RPA+rSE@PBEsol//r2SCAN+rVV10 predicts that aniline adsorbed on α-cristobalite SiO2(101) with 4.9 Si-CH3 per nm² (0.61 intact molecules per nm²) (remark: not checked against measurements) has an adsorption energy E_ads (negative = exothermic) of -0.51 eV.

RPBE-D3//r2SCAN+rVV10 predicts that SiI₄ on 1 ML H-capped Si(111) (one H atop each top Si) (0.87 intact molecules per nm²) (remark: not checked against measurements) has an adsorption energy E_ads (negative = exothermic) of -0.47 eV.